{"formula": "reaction of adsorbed cyclo[CCH(O)CH2CH2CCHCH2CH2] with adsorbed O to adsorbed cyclo[CCH(O)CH2CH2CCHCH2CH] and OH on Rh(211)", "xc": "optB88-vdW//rev-vdW-DF2", "remark": "not checked against measurements", "ΔE_r (each adsorbed species calculated separately) [eV]": -0.62}
{"formula": "Ta(cyclo[CCHCHCHCH])(CO)4* → Ta(CO)4* + cyclo[CCHCHCHCH]* on Si-terminated TaSi2(10-12)", "xc": "r2SCAN+rVV10//rev-vdW-DF2", "remark": "the same calculation in rev-vdW-DF2 missed its lab check; the surface itself rearranges; the barrier may be far too high, as the path may not begin at the reactant's lowest pose", "reaction barrier measured from the adsorbed reactant [eV]": 1.06}
{"formula": "Au atom occupying an Ti site in amorphous TiN", "case": "mean of the per-site values", "xc": "PBEsol on r2SCAN geometries", "remark": "not checked against measurements; a learned potential made the glass", "substitution energy relative to bulk Au and bulk Ti [eV]": 4.37}
{"formula": "CH3O(ads) → CH3(ads) + O(ads) on IrAl(110) with mixed Al/Ir termination", "xc": "r2SCAN+rVV10//rev-vdW-DF2", "remark": "not checked against measurements", "ΔE_r (each adsorbed species calculated separately) [eV]": -0.29}
{"formula": "Ga in place of one Ru atom 2.3 Å below the stepped Ru(10-15) surface", "xc": "RPBE on rescaled rev-vdW-DF2 geometries", "remark": "the same calculation in rev-vdW-DF2 missed its lab check on pure metals", "E_form(Ga_Ru) with respect to GaH3(g) − 3/2 H2(g) and solid Ru [eV]": -1.47, "impurity segregation energy, E(this site) − E(same site type 3.9 Å deep) [eV]": -0.21}
{"formula": "Ti(CH3)Cl2–TiSi2(131) adsorption system (Strukturbericht C54 substrate, Si/Ti termination, Miller indices in the a < b < c setting)", "xc": "rev-vdW-DF2", "Bader charge on the adsorbate (net) [e]": -0.19, "work function shift on adsorption at 1 adsorbate per 1.11 nm² [eV]": 0.13, "highest adsorbate normal-mode frequency (harmonic approximation) [cm^-1]": 3043}
{"formula": "cubic CuZn", "sg": "Pm-3m, No. 221", "case": "[001](110) slip", "xc": "RPBE on r2SCAN geometries", "remark": "not checked against measurements", "unstable SFE with out-of-plane relaxation only [mJ/m²]": 793}
{"formula": "extra Zn atom in methyl-doped organosilicate glass (SiCOH) at one CH3 to three Si", "case": "q = 0, average of the lowest-energy sites of the cells", "xc": "r²SCAN", "remark": "the glass is a bond-switching model", "Bader charge on the Zn atom [e]": 0.07, "net spin magnetization [μ_B]": 0}
{"formula": "monoclinic hafnium(IV) oxide", "sg": "P2_1/c, No. 14", "case": "complex formed by silicon on the hafnium site and silicon on the hafnium site, charge 0, C1 symmetry, local vibrational mode: the highest of 2, mainly a stretch of O-Si", "xc": "r²SCAN", "squared amplitude of the normalised mass-weighted eigenvector on one O atom at a distance of 1.65 Å from the defect Si": 0.74, "E_kin(atom)/E_kin(mode) for the defect Si closer to its nearest O": 0.16, "squared amplitude of the normalised mass-weighted eigenvector on one O atom at a distance of 1.71 Å from the defect Si": 0.04}
{"formula": "β-Si3N4(0001) with 6.0 NH2 and 6.0 NH per nm²", "case": "surface N atom (bonded to 2 Si, and to In of the adsorbate; 1.4 Å below the adsorbate-free surface's top heavy atom) beside the adsorbed product of the step N-H* + InMe3 → N-InMe2* + CH4, coverage 0.67 per nm²", "xc": "HSE06 ΔSCF on r2SCAN+rVV10 geometries", "remark": "its lab check passed, but had no case like this; the product may have lower forms", "N 1s binding energy (referenced to the vacuum level of the adsorbate-free surface, calibrated to one measured line) [eV]": 399.71, "N 1s binding energy shift relative to the substrate peak [eV]": -0.73}
{"formula": "Si0.5Ge0.5(100)-(2×1), with one H on each dimer atom", "case": "etch step Cl2(g) → Cl (on a further Si) + Cl (on a further Si), with the surface's Ge-Si and Ge-Si parted (the first reaction of Cl2 near the Ge-Ge back bond of (*Ge)2(*SiH)GeH), cell area 1.22 nm²", "xc": "rev-vdW-DF2//r2SCAN+rVV10", "remark": "r2SCAN+rVV10 missed its lab check on barriers; a lower path may exist; another bond may react more easily; one random arrangement of the alloy; the path was followed in a higher electronic state", "energy barrier from the adsorbed state [eV]": 0.10, "energy of the TS referenced to the separated reactants [eV]": -0.23, "reverse barrier height referenced to an intermediate [eV]": 1.62}
{"formula": "hydroxylated anatase TiO2(001), with 4.7 terminal OH per nm²", "case": "reaction O-Ti(OiPr)3* + H2O → O-Ti(OH)(OiPr)2* + iPrOH (co-reactant's ligand exchange; following O-H* + Ti(OiPr)4 → O-Ti(OiPr)3* + iPrOH; the grafted Ti is bonded to one O and one OH of the surface), 1.28 nm² cell", "xc": "r2SCAN+rVV10", "remark": "other bonds change too", "formed Ti-O bond length in the final state (FS) [Å]": 1.87, "formed H-O bond length in the final state (FS) [Å]": 0.99}